Computed values

Ag1 Nb1 S2 Se1 (Cmc2₁, No. 36) by SG4 (remark: doubtful: it includes the strain energy of another functional's geometry) => ΔE_mix vs. Cmcm AgNbSe₃ and Cmcm AgNbS₃ -3.068 meV/atom
Sr3PdGa3 (P-1), neutral Ga vacancy (next to 1 Ga and 1 Pd), 28-atom cell, from the pure elements by r2SCAN => defect formation enthalpy ΔH_f 1.07 eV